Simulation summary

According to r2SCAN+U, CaCu3O4 (Cmmm) has a formation energy from the elements of -1.39 eV per atom.
According to r2SCAN+rVV10, C20H16CoN6O10 (P-1) has an energy separation to the next valence band of the same spin of 0.13 eV and an energy spacing ΔE between the α- and β-spin valence-band tops of 0.58 eV.